First-principles data

| Crystal | Space group | Case | Theory | Result |
|---|---|---|---|---|
| Ga6P5As | P31m | Ge(P) center (site 1 of 2), substitution level 1/15 | PET-MAD-S 1.6 (machine-learned potential) | substitution energy 1.6 eV |
| CdPb4S5 | I4/m | - | PET-MAD-S 1.6 (machine-learned potential) | volume 26 Å³/atom |